Computed values

Within DFT (r2SCAN), O at the Σ3 (111)[1-10] symmetric tilt grain boundary in bcc W (interstitial, 5.75 solute atoms per nm²) is found to have a minimum O–W separation of 2.12 Å, a Bader charge of the O solute of -1.29 e and an expansion normal to the boundary relative to the clean boundary of 0.11 Å.